{"formula": "CaCl6GaNp", "sg": "P-31c", "xc": "r2SCAN+U", "fully spin-polarised energy range at the top of the valence band [eV]": 0.87, "energy of the other spin channel's band edge above the conduction band minimum [eV]": 0.76}
{"formula": "NaCoRhF6", "sg": "P312", "xc": "r2SCAN+U", "fully spin-polarised energy range at the top of the valence band [eV]": 0.03, "energy of the other spin channel's band edge above the conduction band minimum [eV]": 0.00}
{"formula": "B3Ba3CrO9", "sg": "R-3", "xc": "r2SCAN+U", "fully spin-polarised energy range at the top of the valence band [eV]": 0.58, "energy of the other spin channel's band edge above the conduction band minimum [eV]": 0.87}
{"formula": "KPuS2", "sg": "R-3m", "xc": "r2SCAN+rVV10", "fully spin-polarised energy range at the top of the valence band [eV]": 2.13, "energy of the other spin channel's band edge above the conduction band minimum [eV]": 0.99}